Simulation summary

harmonic transition-state theory on optB88-vdW//rev-vdW-DF2 gives the dissociation of adsorbed O2 into 2 O adatoms on Ru(0001) at a Cp coverage of 1.3 nm⁻² (supercell area of 1.59 nm²) (remark: the same calculation in rev-vdW-DF2 missed its lab check on clean surfaces' barriers; any barrier to entering the layer is left out) a log10 γ (reaction probability per gas-phase collision with the surface, no blocking by the layer, 300 °C) of 0.0. harmonic transition-state theory on RPBE//rev-vdW-DF2 gives CH3 loss from Al(CH3)3* to give Al(CH3)2* and CH3* on Rh(111) with a pre-existing adlayer of 7.0 CH3 per nm² (supercell area of 1.01 nm²) (remark: the saddle has no imaginary mode on a rigid slab; the saddle is mainly another motion than the bond's breaking; may be too fast, as any rise to the separated fragments isn't counted) a log10 γ (reaction probability per gas-phase collision with the surface, no blocking by the layer, 300 °C) of -27.9. harmonic transition-state theory on RPBE//rev-vdW-DF2 predicts that the reaction Al(C2H5)2(Cp)* → Al(C2H5)(Cp)* + C2H5* on Al-terminated θ-CuAl2(001) has a log10 of the reaction probability per gas-surface collision at 300 °C of -13.3. harmonic transition-state theory on RPBE//rev-vdW-DF2 gives MoOBr4* → MoBr4* + O* on the Si-terminated (10-11) surface of hexagonal MoSi2 (remark: only an estimate, as no saddle converged; further bonds break past the saddle) a log10 of the reaction probability per gas-surface collision at 300 °C of 0.0. harmonic transition-state theory on rev-vdW-DF2 gives the reaction Ir(MeCp)(chd)* → Ir(chd)* + (MeCp)* on Ir(111) precovered with 1.2 (MeCp) per nm² (1.61 nm² cell, chd: 1,3-cyclohexadiene) (remark: this method missed its lab check on clean surfaces' barriers; the path may rise further; any barrier to entering the layer is left out; only an estimate, as no saddle converged; may be too fast, as any rise to the separated fragments isn't counted) a log10 γ (reaction probability per gas-phase collision with the surface, no blocking by the layer, 300 °C) of -6.4. harmonic transition-state theory on r2SCAN+rVV10//rev-vdW-DF2 predicts that the reaction HCl* → Cl* + H* on Mo(110) precovered with 5.3 C per nm² (1.12 nm² cell) (remark: the same calculation in rev-vdW-DF2 missed its lab check on clean surfaces' barriers; the layer has a lower arrangement that the search missed; any barrier to entering the layer is left out; the saddle is mainly another motion than the bond's breaking) has a log10 γ (reaction probability per gas-phase collision with the surface, no blocking by the layer, 300 °C) of 0.0. harmonic transition-state theory on optB88-vdW//rev-vdW-DF2 predicts that the reaction SiH2Cl2* → SiHCl2* + H* on Co/Si-terminated CoSi(100) precovered with 8.5 Cl per nm² (1.17 nm² cell) (remark: the same calculation in rev-vdW-DF2 missed its lab check on clean surfaces' barriers; the surface itself rearranges; getting through the layer probably has a higher barrier) has a log10 γ (reaction probability per gas-phase collision with the surface, no blocking by the layer, 300 °C) of -12.6. harmonic transition-state theory on rev-vdW-DF2 gives the reaction AlH3(N(CH3)3)* → AlH2(N(CH3)3)* + H* on Al-terminated RuAl(100) precovered with 22.3 Ru per nm² (1.07 nm² cell) (remark: this method missed its lab check on clean surfaces' barriers; the layer is metastable; may be too fast, as any rise to the separated fragments isn't counted) a log10 of the reaction probability per gas-surface collision at 300 °C of 0.0. harmonic transition-state theory on r2SCAN+rVV10//rev-vdW-DF2 gives the reaction Ni(CO)4* → Ni(CO)3* + CO* on Al/Ni-terminated NiAl(110) precovered with 6.4 CO per nm² (supercell area of 0.94 nm²) (remark: the same calculation in rev-vdW-DF2 missed its lab check on clean surfaces' barriers; any barrier to entering the layer is left out; may be too fast, as any rise to the separated fragments isn't counted) a log10 γ (reaction probability per gas-phase collision with the surface, no blocking by the layer, 300 °C) of -3.6. harmonic transition-state theory on RPBE//rev-vdW-DF2 predicts that the reaction CO2* → CO* + O* on Si-terminated CoSi2(111) precovered with 3.6 CO per nm² (1.12 nm² cell) (remark: any barrier to entering the layer is left out) has a log10 γ (reaction probability per gas-phase collision with the surface, no blocking by the layer, 300 °C) of -9.6.